Simulation summary

When Mo (biaxially strained by +2.4% in the (001) plane, cell otherwise fixed) is calculated with rSCAN, the density of electronic states g(E) within roughly 0.2 eV on either side of the Fermi level is 0.591 states/eV per atom, the ⟨v_F⟩ is 7.950 10⁵ m/s, the strain energy E_s is 34.97 meV per atom and the average of the two in-plane principal stresses (tension taken as positive) is 13.97 GPa.
We ran GGA-PBE on a sheet of ordered Cd0.5Zn0.5Cl2 (biaxial strain ε_∥ = +3.6%) and found that its ionization potential is 8.0 eV.
We ran SevenNet-l3i5 (machine-learned potential) on rhombohedral intermetallic PtFe in R-3m, no. 166 (+3% [0001]/[1-100] shear strain) and found that its strain energy E_s is 2.442 meV per atom and its shear stress is 1.789 GPa.
When cubic intermetallic AuCu in Pm-3m, no. 221 is calculated with DFT-LDA (remark: doubtful: it includes the strain energy of another functional's geometry), the energy relative to the P-6m2 phase is -89.18 meV per atom.